Computed values

| formula | symmetry | theory | volume [Å^3/atom] |
|---|---|---|---|
| tetragonal ErGe₂Rh₂ | #139 | DFT (r2SCAN) | 17.1 |
| tetragonal IrRh₄Sb₃Sr₂ | #115 | DFT (r2SCAN) | 21.1 |
| SrCaCu | C2/m | DFT (r2SCAN) | 33.5 |
| La4Ni2Cu | Cc | DFT (r2SCAN) | 25.6 |
| Y3Ag2Ge4 | C2/m | DFT (r2SCAN) | 21.2 |
| triclinic C₁₃H₈BBr₉N₆Pd | #2 | r2SCAN+rVV10 | 16.1 |
| orthorhombic Mo₂TaW | #71 | DFT (r2SCAN) | 16.2 |
| Na2Ni3Se4 | Fmmm | DFT (r2SCAN) | 20.4 |
| hexagonal Pd₃Sn₂Y | #194 | DFT (r2SCAN) | 19.3 |
| monoclinic Ba₂GaZn₄ | #11 | DFT (r2SCAN) | 25.6 |
| monoclinic HInSe₂ | #9 | r2SCAN+rVV10 | 24.3 |
| monoclinic Cs₂F₄O₂Pu | #12 | DFT (r2SCAN) | 20.2 |
| Ca3PbSe4 | Cmmm | r2SCAN+rVV10 | 26.8 |
| monoclinic Br₈Cs₂NbRb | #10 | r2SCAN+rVV10 | 40.4 |
| tetragonal La₃Mg₄ | #139 | DFT (r2SCAN) | 29.4 |
| Tl3Mn2CrTe6 | C2/m | r2SCAN+rVV10 | 28.2 |
| monoclinic Cs₃S₆Tb₂U | #12 | r2SCAN+rVV10 | 29.4 |
| tetragonal GeMnPt₅ | #123 | DFT (r2SCAN) | 15.7 |
| cubic MoNbO₆Ra₂ | #225 | r2SCAN+U | 14.4 |
| tetragonal Cs₅InP₄Se₁₂ | #84 | r2SCAN+rVV10 | 32.8 |
| monoclinic InLa₄Mg | #12 | DFT (r2SCAN) | 32.9 |
| monoclinic O₆PuRb₃Y₂ | #12 | DFT (r2SCAN) | 17.6 |
| trigonal Ca₉In₃N₂ | #164 | DFT (r2SCAN) | 26.8 |
| monoclinic Cu₄La₃Rh₂ | #12 | DFT (r2SCAN) | 20.8 |